First-principles data

compound  space group  method  ΔH_f [eV/atom]
Pd₃Te₈  R-3m  DFT-r2SCAN  -0.2
SmTl  P4/mmm  r²SCAN+rVV10  -0.5